Q: What does r2SCAN+rVV10 shifted to the HSE06 gap give for Sr<sub>2</sub>P<sub>2</sub>S<sub>6</sub>·10H<sub>2</sub>O (#2)?
A: The refractive index at 589 nm in a direction 26° from the b axis is 1.86, the n at 589 nm along the indicatrix axis 54° from the crystallographic c axis is 1.90 and the n at 589 nm along the indicatrix axis 36° from the crystallographic c axis is 1.93.

Q: What does DFT-r2SCAN give for Ir<sub>2</sub>TiZr<sub>2</sub> (#71)?
A: The absorption cross section per unit volume of a small sphere in water from 400 to 700 nm is 12 μm²/μm³ and the absorption cross section per unit volume of a small sphere in water from 700 to 1350 nm is 5.4 μm²/μm³.

Task: estimate the DFT-r2SCAN result for Mg<sub>8</sub>Sr<sub>3</sub>Ba (#160).
Answer: wavelength of the reflectance dip 460 nm and reflectivity at the bottom of the spectral dip 48 %

Q: What does r2SCAN+U give for CaCr<sub>3</sub>P<sub>4</sub>O<sub>14</sub> (#14)?
A: The electron density-of-states effective mass is 12 m₀, the effective density of states in the conduction band at 300 K is 9.8e+20 cm⁻³, the energy offset of the next same-spin conduction band is 0.00 eV, the hole density-of-states effective mass is 21 m₀, the effective density of states in the valence band at 300 K is 2.4e+21 cm⁻³ and the separation of the two highest valence bands in the VBM spin channel is 0.00 eV.

Q: What does DFT-HSE06 give for IrGa<sub>2</sub>CoO<sub>8</sub> (#65)?
A: The theoretical smallest direct band-gap energy E<sub>g</sub>,dir is 1.08 eV.

Q: What does r2SCAN with spin–orbit coupling give for InLa<sub>3</sub>K<sub>4</sub>O<sub>8</sub> (#166)?
A: The r2SCAN gap with SOC is 2.71 eV.

Q: What does DFT-r2SCAN give for Ba2RhGa7 (P-4m2)?
A: The ħω_p is 3.65 eV, the root-mean-square Fermi velocity is 5.97 ×10⁵ m/s, the ρ·λ is 23.9 ×10⁻¹⁶ Ω m², the smallest principal plasma frequency is 2.68 eV, the ħω_p (max) is 4.05 eV and the product of resistivity and electron mean free path along the most favourable axis is 20.0 ×10⁻¹⁶ Ω m².

Q: What does DFT-r2SCAN give for AlIrRhSc (#216)?
A: The absorption cross section per unit volume of a small sphere in water from 400 to 700 nm is 19 μm²/μm³ and the absorption cross section per unit volume of a small sphere in water from 700 to 1350 nm is 4.3 μm²/μm³.

Q: What does DFT-r2SCAN give for In<sub>3</sub>Ir<sub>2</sub>TiZr<sub>2</sub> (#38)?
A: The shear modulus is 63.0 GPa, the modulus of elasticity in tension is 164 GPa, the Poisson ratio (ν) is 0.30, the calculated density is 10.3 g/cc, the bulk modulus B is 137 GPa and the universal anisotropy index A^U is 0.19.

Task: estimate the DFT-r2SCAN result for PaCuKS<sub>4</sub> (#11).
Answer: ħω_p 2.52 eV, root-mean-square Fermi velocity 7.03 ×10⁵ m/s, ρ·λ 54.2 ×10⁻¹⁶ Ω m², smallest principal plasma frequency 0.06 eV, ħω_p (max) 4.37 eV and product of resistivity and electron mean free path along the most favourable axis 18.1 ×10⁻¹⁶ Ω m²

Q: What does DFT-r2SCAN give for AuRu<sub>3</sub>La<sub>6</sub> (#11)?
A: The average Bader volume per La atom is 26.3 Å3, the average Bader volume per Ru atom is 31.5 Å3 and the average Bader volume per Au atom is 36.2 Å3.

Q: What does DFT-r2SCAN give for Y3Ru2Ga (P4/mmm)?
A: The absorption cross section per unit volume of a small sphere in water from 400 to 700 nm is 16 μm²/μm³ and the absorption cross section per unit volume of a small sphere in water from 700 to 1350 nm is 6.7 μm²/μm³.

Q: What does DFT-HSE06 give for NbGd<sub>3</sub>O<sub>4</sub>S<sub>3</sub> (#33)?
A: The theoretical bandgap energy is 3.41 eV.

Task: estimate the r2SCAN+rVV10 result for C<sub>28</sub>H<sub>28</sub>MnN<sub>6</sub>O<sub>12</sub> (#2).
Answer: separation of the two highest valence bands in the VBM spin channel 0.21 eV and energy distance to the opposite-spin VBM 1.73 eV

Task: estimate the DFT-r2SCAN result for PdRuYGe<sub>2</sub> (#119).
Answer: CIE L* 74, a* coordinate in CIELAB color space 7, CIE 1976 b* coordinate 8 and CIE 1976 a,b chroma 10

Task: estimate the DFT-r2SCAN result for Ce<sub>4</sub>Ge<sub>5</sub>Si<sub>2</sub> (#10).
Answer: total magnetic moment per atom 0.00 μB/atom

Q: What does DFT-r2SCAN give for IrSc<sub>3</sub>O<sub>6</sub> (#148)?
A: The Sc 3d PDOS per atom integrated over occupied states is 1.2, the centroid of the occupied Sc 3d PDOS (E<sub>VBM</sub> = 0) is -4.57 eV, the Ir 5d PDOS per atom integrated over occupied states is 7.1, the centroid of the occupied Ir 5d PDOS (E<sub>VBM</sub> = 0) is -2.28 eV, the O 2p PDOS per atom integrated over occupied states is 5.0 and the centroid of the occupied O 2p PDOS (E<sub>VBM</sub> = 0) is -4.31 eV.

Task: estimate the DFT-HSE06 result for Ga<sub>2</sub>AuAgS<sub>4</sub> (#82).
Answer: theoretical smallest direct band-gap energy E<sub>g</sub>,dir 1.59 eV, bandgap calculated with spin–orbit coupling (SOC) 1.53 eV and theoretical minimum direct band gap with spin-orbit coupling 1.53 eV

Q: What does r2SCAN+rVV10 shifted to the HSE06 gap give for C<sub>10</sub>H<sub>19</sub>Br<sub>2</sub>N<sub>3</sub> (#4)?
A: The E<sub>onset</sub> (direct absorption, α = 1/μm) is 4.19 eV, the theoretical optical absorption onset relative to E<sub>g</sub> is 0.02 eV, the E<sub>onset</sub> (direct absorption, α = 10/μm) is 4.33 eV, the direct absorption coefficient at 589 nm is 0.00 per μm and the theoretical maximum power conversion efficiency of a 0.5 μm thick solar cell from direct absorption is 0.0 %.

Task: estimate the r2SCAN+U+rVV10 result for Ti<sub>2</sub>I<sub>2</sub>BrCl (#31).
Answer: nearest-neighbour Ti–Cl distance 2.57 Å, nearest-neighbour Ti–Br distance 2.70 Å and nearest-neighbour Ti–I distance 2.91 Å

Q: What does r2SCAN+rVV10 give for KNbCl<sub>6</sub> (potassium hexachloroniobate(V)) (#15)?
A: The electron density-of-states effective mass is 4.2 m₀, the effective density of states in the conduction band at 300 K is 2.2e+20 cm⁻³, the energy separation between the two lowest conduction bands is 0.00 eV, the effective mass of holes is 5.1 m₀, the hole density-of-states effective mass is 13 m₀ and the effective density of states in the valence band at 300 K is 1.2e+21 cm⁻³.

Task: estimate the r2SCAN+U+rVV10 result for CrP5O15 (Pc).
Answer: nearest-neighbour P–O distance 1.49 Å and nearest-neighbour Cr–O distance 1.95 Å

Task: estimate the DFT-r2SCAN result for Cs2Tl3OsO6 (C2/m).
Answer: DOS at the Fermi level (SOC included) 0.20 per eV per atom

Q: What does DFT-r2SCAN give for Zn<sub>17</sub>HfY (#160)?
A: The heat of formation is -0.20 eV per atom.

Task: estimate the DFT-r2SCAN result for V5Ru6In (Immm).
Answer: heat of formation -0.27 eV per atom

Q: What does DFT-r2SCAN give for Al<sub>2</sub>ZnNi<sub>2</sub> (#127)?
A: The mean Bader effective charge Q<sub>B</sub> of Ni is -1.88 e, the mean Bader effective charge Q<sub>B</sub> of Zn is 0.10 e and the mean Bader effective charge Q<sub>B</sub> of Al is 1.82 e.

Task: estimate the r2SCAN+rVV10 result for Ga<sub>5</sub>InAs<sub>4</sub> (#160).
Answer: nearest-neighbour Ga–As distance 2.42 Å and nearest-neighbour In–Ga distance 2.64 Å

Task: estimate the DFT-r2SCAN result for the 119Sn Mössbauer spectrum of SnMnCr<sub>2</sub>N (#123).
Answer: Sn isomer shift relative to CaSnO<sub>3</sub> or SnO<sub>2</sub> 1.74 mm/s, quadrupole splitting (QS) at the Sn site 0.14 mm/s, V<sub>zz</sub> at the Sn nucleus -1.65 ×10²¹ V/m² and η of the EFG at Sn 0.08

Q: What does DFT-HSE06 give for C<sub>2</sub>H<sub>2</sub>O<sub>4</sub>·2H<sub>2</sub>O (#14)?
A: The theoretical smallest direct band-gap energy E<sub>g</sub>,dir is 5.51 eV and the bandgap calculated with spin–orbit coupling (SOC) is 5.44 eV.

Task: estimate the DFT-r2SCAN result for ScGeSi (#63).
Answer: Im ε<sub>inter</sub> at ħω = 3 eV 16 and Im ε<sub>inter</sub> at ħω = 5 eV 10

Task: estimate the r2SCAN+rVV10 result for Rb3Sc3US8 (R-3m).
Answer: magnitude of the spin contribution to the uranium magnetic moment in the presence of SOC 1.74 μ_B

Task: estimate the DFT-r2SCAN result for Ni<sub>6</sub>CaSb<sub>4</sub> (#187).
Answer: orbital-resolved DOS at E<sub>F</sub> for Ca 3d (eV⁻¹ per Ca atom) 0.24, orbital-resolved DOS at E<sub>F</sub> for Ni 3d (eV⁻¹ per Ni atom) 0.51, orbital-resolved DOS at E<sub>F</sub> for Sb 5s (eV⁻¹ per Sb atom) 0.042 and orbital-resolved DOS at E<sub>F</sub> for Sb 5p (eV⁻¹ per Sb atom) 0.31